Simulation summary

r²SCAN gives ordered Zn₂Si₂Bi₃Sb₀.₅P₀.₅ in No. 1 a ΔE_mix vs. C2 Zn₂Si₂Bi₃Sb and C2 Zn₂Si₂Bi₃P of 7.570 meV/atom.